| Formula | Symmetry | System | Theory | Result |
|---|---|---|---|---|
| MoTlF6 | Fm-3m | - | PBEsol | density of states within about 0.2 eV of the Fermi level 1.037 states/eV per atom; spin polarisation near the Fermi level 100 %; largest spin moment on one atom 0.822 μB |
| Ca2Co3Cd | R-3m | spins up-up-down | LDA | density of states within about 0.2 eV of the Fermi level 1.509 states/eV per atom; spin polarisation near the Fermi level -0.19 %; largest spin moment on one atom 0.786 μB; energy relative to the parallel start 119.8 meV per Co atom |
| BaAgSi6 | P4/mmm, no. 123 | keeping the BaAgGa6 lattice | LDA | density of states within about 0.2 eV of the Fermi level 0.444 states/eV per atom |
| Cu5Sn | Cmmm | - | GAM | density of states within about 0.2 eV of the Fermi level 0.279 states/eV per atom |
| ZrTiVSe6 | Cm, no. 8 | - | r2SCAN | density of states within about 0.2 eV of the Fermi level 0.392 states/eV per atom; spin polarisation near the Fermi level 65.61 %; largest spin moment on one atom 1.423 μB |
| HfTa | Pm-3m | - | r2SCAN-L | density of states within about 0.2 eV of the Fermi level 1.915 states/eV per atom; mean Fermi velocity 4.086 10⁵ m/s |
| CrPd2Ag | P4/mmm | - | HSE06 | density of states within about 0.2 eV of the Fermi level 0.448 states/eV per atom; spin polarisation near the Fermi level 49.81 %; largest spin moment on one atom 3.825 μB |
| PbSnBi2 | I-42d, no. 122 | - | HSE06 | density of states within about 0.2 eV of the Fermi level 0.523 states/eV per atom |
| La2In2Ge2O | I4/mmm, no. 139 | - | HSE06 | density of states within about 0.2 eV of the Fermi level 0.372 states/eV per atom |
| NiZrGeAs | P4/nmm, no. 129 | - | PBEsol | density of states within about 0.2 eV of the Fermi level 0.765 states/eV per atom; spin polarisation near the Fermi level -16.01 %; largest spin moment on one atom 0.118 μB |
| Y3NiCd2 | P-3m1, no. 164 | keeping the Y3PtCd2 lattice | rev-vdW-DF2 | density of states within about 0.2 eV of the Fermi level 0.686 states/eV per atom |
| Nb3Co3Al2 | R32, no. 155 | - | PBEsol | density of states within about 0.2 eV of the Fermi level 0.804 states/eV per atom |